At the scalar-relativistic ωB97M-V level, an isolated pair of neutral V and Sr atoms (lowest electronic state found, head-on collision, by centre-of-mass energy) (remark: not checked against measurements) shows a distance of closest approach r0 at E = 1 eV of 2.233 Å, a distance of closest approach r0 at E = 3 eV of 1.920 Å, a distance of closest approach r0 at E = 10 eV of 1.610 Å, a distance of closest approach r0 at E = 30 eV of 1.336 Å, a distance of closest approach r0 at E = 100 eV of 1.051 Å and a distance of closest approach r0 at E = 300 eV of 0.810 Å.